DFT results

At the transition-state theory on rev-vdW-DF2//r²SCAN+rVV10 level, the reaction Hf(OtBu)4 → C16H35HfO4* + H* (by C-H scission; Hf(OtBu)4 = tetrakis(tert-butoxo)hafnium) at a full inhibitor layer of acetic acid (bound by AcOH → C2H3O2* + ½ H2; 7.6 per nm²), less one molecule per cell, on bare Ru(0001) (1.57 nm² cell, gas at 10 Pa) (remark: not checked against measurements; with estimated vibrations) shows an Arrhenius activation energy for reaction from the adsorbed state (250 °C) of 1.99 eV, a log10[k(250 °C)/s⁻¹] for the adsorbed precursor state reacting of -7.8, a log10(k_rev/s⁻¹) at 250 °C of 8.9 and a base-10 logarithm of the reactive sticking coefficient, 250 °C of -23.8.

According to transition-state theory on HSE06-D3(BJ)//r²SCAN+rVV10, the reaction [C4H9O3P]H* + RuCp2 → [C4H9O3P]Ru(C5H5)* + CpH (RuCp2 = bis(cyclopentadienyl)ruthenium) at a full inhibitor layer of butylphosphonic acid (bound by BuPO3H2 + OH* → PC4H10O3* + H2O; 3.4 per nm²) on amorphous SiO2 with 4.1 OH per nm² (1.45 nm² cell, gas at 10 Pa) (remark: not checked against measurements; one patch of a glass that a learned potential made; the slab has a lower form; with estimated vibrations) has an Arrhenius activation energy for reaction from the adsorbed state (250 °C) of 2.77 eV, a log10[k(250 °C)/s⁻¹] for the adsorbed precursor state reacting of -15.1, a log10(k_rev/s⁻¹) at 250 °C of 2.2, an E_a for desorption of the gaseous product (Arrhenius, 250 °C) of 0.90 eV, a log10[k_des(product) (s⁻¹)] at 250 °C of 8.9 and a base-10 logarithm of the reactive sticking coefficient, 250 °C of -24.8.

According to transition-state theory on optB88-vdW//r²SCAN+rVV10, the reaction N-H* + HfCl4 → N-HfCl3* + HCl on amorphous Si3N4 with 4.3 F and 4.3 NH per nm² (1.16 nm² cell, gas at 10 Pa) (remark: r2SCAN+rVV10 missed its lab check on sticking probabilities; its edge-sharing tetrahedra may be unusually reactive; one patch of a glass that a learned potential made; the slab has a lower form; with estimated vibrations) has an Arrhenius activation energy for reaction from the adsorbed state (250 °C) of 1.01 eV, a log10[k(250 °C)/s⁻¹] for the adsorbed precursor state reacting of 3.4, a log10(k_rev/s⁻¹) at 250 °C of 10.1 and a base-10 logarithm of the reactive sticking coefficient, 250 °C of -5.1.

At the transition-state theory on optB88-vdW//r²SCAN+rVV10 level, the reaction O-H* + Ti(NMe2)4 → O-Ti(NMe2)3* + HNMe2 (Ti(NMe2)4 = tetrakis(dimethylamido)titanium) at a full inhibitor layer of aniline (bound by aniline + OH* → C6H6N* + H2O; 2.7 per nm²) on amorphous TiO2 surface bearing 4.1 OH groups per nm² (1.46 nm² slab cell, gas phase at 10 Pa) (remark: not checked against measurements; one patch of a glass that a learned potential made; the top may be a constrained point on the way into the layer; with estimated vibrations) shows an Arrhenius activation energy for reaction from the adsorbed state (250 °C) of 0.61 eV, a log10[k(250 °C)/s⁻¹] for the adsorbed precursor state reacting of 2.2 and a base-10 logarithm of the reactive sticking coefficient, 250 °C of -3.0.

According to transition-state theory on HSE06-D3(BJ)//r²SCAN+rVV10, the reaction [C4H9S]* + HfI4 → I* + [C4H9S]HfI3 at a full inhibitor layer of butanethiol (bound by BuSH + OH* → C4H9S* + H2O; 3.3 per nm²) on amorphous HfO2 surface bearing 6.7 OH groups per nm² (1.19 nm² slab cell, gas phase at 10 Pa) (remark: not checked against measurements; from a constrained structure, not a true saddle; one patch of a glass that a learned potential made; with estimated vibrations) has an Arrhenius activation energy for reaction from the adsorbed state (250 °C) of 0.75 eV, a log10[k(250 °C)/s⁻¹] for the adsorbed precursor state reacting of 5.9 and a base-10 logarithm of the reactive sticking coefficient, 250 °C of 0.0.

According to transition-state theory on rev-vdW-DF2//r²SCAN+rVV10, the reaction [C3H7O]* + Mo(CO)6 → [C3H7O]Mo(CO)5* + CO at a full inhibitor layer of isopropanol (bound by iPrOH → C3H7O* + ½ H2; 4.0 per nm²), less one molecule per cell, on bare (110) face of tungsten (1.48 nm² slab cell, gas phase at 10 Pa) (remark: not checked against measurements; from a constrained structure, not a true saddle; the top may be a constrained point on the way into the layer; with estimated vibrations) has an Arrhenius activation energy for reaction from the adsorbed state (250 °C) of 0.83 eV, a log10[k(250 °C)/s⁻¹] for the adsorbed precursor state reacting of 5.5 and a base-10 logarithm of the reactive sticking coefficient, 250 °C of -11.3.

At the transition-state theory on r²SCAN+rVV10 level, the reaction [C2H3O2]* + MoCl5 → Cl* + [C2H3O2]MoCl4* at a full inhibitor layer of acetic acid (bound by AcOH → C2H3O2* + ½ H2; 5.6 per nm²) on TiN (100), bare (1.78 nm² slab cell, gas phase at 10 Pa) (remark: not checked against measurements; each molecule is taken to wait as the bound ion; from a constrained structure, not a true saddle; the adsorbed precursor is ionized, so this holds only at about one per cell; with estimated vibrations) shows an Arrhenius activation energy for reaction from the adsorbed state (400 °C) of 0.73 eV, a base-10 logarithm of the Arrhenius A factor for reaction from the adsorbed precursor state in s⁻¹ at 400 °C of 10.8, a log10[k(400 °C)/s⁻¹] for the adsorbed precursor state reacting of 5.3 and a log10 of the site-normalized forward reaction rate in s⁻¹ at 400 °C, treating the reaction as irreversible of 4.1.

At the transition-state theory on optB88-vdW//r²SCAN+rVV10 level, the reaction [C2H5O]* + Ru(tmm)(CO)3 → [C2H5O]Ru(tmm)(CO)2* + CO (Ru(tmm)(CO)3 = tricarbonyl(trimethylenemethane)ruthenium) at a full inhibitor layer of ethanol (bound by EtOH + OH* → C2H5O* + H2O; 5.4 per nm²), less one molecule per cell, on amorphous Al2O3 surface bearing 7.2 OH groups per nm² (1.11 nm² slab cell, gas phase at 10 Pa) (remark: not checked against measurements; a spectator ligand has slipped on or left its metal; from a constrained structure, not a true saddle; one patch of a glass that a learned potential made; the slab has a lower form; the true top may be higher; with estimated vibrations) shows an Arrhenius activation energy for reaction from the adsorbed state (250 °C) of 2.27 eV, a log10[k(250 °C)/s⁻¹] for the adsorbed precursor state reacting of -8.8 and a base-10 logarithm of the reactive sticking coefficient, 250 °C of -18.3.